DFT results

Formula	System	Functional	Remark	Core-level C 1s binding-energy shift (relative to C bonded to 2 H, C and Al in gaseous AlEt3, after adding the adsorbate-free surface's work function) [eV]	Initial-state part of the C 1s shift (relative to C bonded to 2 H, C and Al in gaseous AlEt3, after adding the adsorbate-free surface's work function) [eV]	Final-state (screening) part of the C 1s shift (relative to C bonded to 2 H, C and Al in gaseous AlEt3, after adding the adsorbate-free surface's work function) [eV]
W(110) (clean surface)	C atom (bonded to 2 H, C and Al, and to W of the surface; C-C 1.53 Å, C-Al 1.99 Å, C-surface W 2.77 Å; one of 2 alike) of intact adsorbed AlEt3, coverage 0.88 per nm²	r2SCAN ΔSCF on r2SCAN+rVV10 geometries	not checked against measurements; at best metastable, as a reacted form is lower	-0.92	1.70	-2.62